Calculated properties

When [MoO3(C9H6NO)(H2O)]- in aqueous media (distorted octahedral, singlet, ligand bound by 1 phenolic O and 1 ring N; ligand, in any protonation state: 8-hydroxyquinolinate) is calculated with ωB97M-V/SMD//B3LYP-D4 with no outer waters, the Wiberg bond order from Mo to the ligand's phenolic O is 0.40, the Wiberg bond order from Mo to the ligand's ring N is 0.25, the lowest Wiberg bond order from Mo to oxo is 1.46, the highest Wiberg bond order from Mo to oxo is 1.53 and the Wiberg bond order from Mo to water is 0.13.